DFT results

With r²SCAN, we obtain for Mg3PdBi (P21/m) a V/N of 21.9 A^3/atom.
Calculations on Rb2EuF6 (P-3m1) with HSE06 yield a calculated electronic band gap of 1.97 eV.